Simulation summary

## Li3SrMnN3 (space group R-3)
r2SCAN meta-GGA results
formation energy relative to the convex hull: 0.0 meV atom⁻¹
cohesive energy: 3.78 eV/atom
D_calc: 3.67 g cm⁻³

## HgGa4As4S (space group R3m), calculated at 300 K
r2SCAN meta-GGA results
median group velocity of heat-carrying phonons along the direction of lowest thermal conductivity: 1.5 km s⁻¹
median phonon lifetime (heat-carrying modes, minimum-κ direction): 25 ps